formula	method	remark	dissociation energy at 0 K [eV]
gas-phase dissociation InMeCl2⁻ → InMeCl⁻ + Cl	ωB97M-V//ωB97X-D3(BJ)	not checked against measurements	3.46